Calculated properties

With WC, we obtain for a neutral Sb monovacancy (V_{Sb}) (site 1 of 2) in triclinic ordered InAs0.5Sb0.5 (P1) (32-atom supercell, referenced to the pure elements) (remark: doubtful: it includes the strain energy of another functional's geometry) a formation energy of 2.3 eV.
Calculations on a neutral Pt-on-Ir antisite defect (Pt_{Ir}) in tetragonal CaIrPtSi2 (P4/nmm) (30-atom supercell, referenced to the pure elements) with PET-MAD-S 1.6 (machine-learned potential) yield a formation energy of 0.0 eV.
Calculations on a neutral Ca monovacancy (V_{Ca}) in orthorhombic CaAu (Cmcm) (24-atom cell, Au-rich growth conditions) with PBEsol yield a formation energy of 0.9 eV.
With r²SCAN, we obtain for a neutral Ti-on-vanadium antisite defect (Ti_{V}) in tetragonal Ti2VB2 (P4/mbm) (30-atom supercell, referenced to the pure elements) a formation energy of 0.3 eV.
Calculations on a neutral As vacancy in CaRhAsF (P4/nmm) (32-atom cell, from the pure elements) with SG4 (remark: doubtful: it includes the strain energy of another functional's geometry) yield a formation energy of 1.8 eV.
Calculations on a neutral Ti monovacancy (V_{Ti}) (12-fold site) in trigonal Ti6CoS2 (P31m) (27-atom supercell, referenced to the pure elements) with HSE06 (remark: doubtful: it includes the strain energy of another functional's geometry) yield a formation energy of 2.4 eV.
Calculations on a neutral Pt monovacancy (V_{Pt}) in monoclinic Rh6PtGa (C2/m) (32-atom supercell, referenced to the pure elements) with PET-MAD-S 1.6 (machine-learned potential) yield a formation energy of 2.1 eV.
With PBEsol, we obtain for a neutral In monovacancy (V_{In}) (site 1 of 2) in tetragonal CaIn6Ga (P4/mmm) (32-atom supercell, referenced to the pure elements) a formation energy of 0.8 eV.
With HSE06, we obtain for a neutral Au interstitial (Au_{i}) in tetragonal Sr2Pd4AuGa3 (P-4m2) (30-atom supercell, referenced to the pure elements) (remark: doubtful: it includes the strain energy of another functional's geometry) a formation energy of 0.3 eV.
With PET-OMat-S (machine-learned potential), we obtain for a neutral As monovacancy (V_{As}) (next to 4 In) in tetragonal ordered In0.8Ga0.2As (I-4) (40-atom supercell, referenced to the pure elements) a formation energy of 2.1 eV.
Calculations on a neutral Ge vacancy (site 1 of 2) in GeC (P2/m) (32-atom cell, Ge-rich) with r²SCAN+D3(BJ) yield a formation energy of 2.8 eV.
With AM05, we obtain for a neutral Rh-on-Mn antisite in MnRh5Cu2 (I4/mmm) (32-atom cell, from the pure elements) (remark: doubtful: it includes the strain energy of another functional's geometry) a formation energy of 0.3 eV.